* amorphous InGaZnO4 quenched at 3 K/ps, O atom (neighbours Zn at 1.85 Å (which has 4 O), Ga at 1.91 Å (5 O), In at 2.21 Å (6 O); 2.18 Å from the defect) at an O vacancy holding one H (charge +1; as H on metal; the missing O was bonded to 1 In, 1 Ga and 2 Zn; nearest metals Ga at 1.9 Å, Zn at 2.1 Å, Zn at 2.5 Å, In at 2.6 Å and Ga at 3.5 Å): HSE06 on r2SCAN geometries (remark: such values missed their lab check; a learned potential made the glass) nuclear quadrupole coupling constant C_Q of ¹⁷O -2.55 MHz, electric field gradient asymmetry parameter 0.48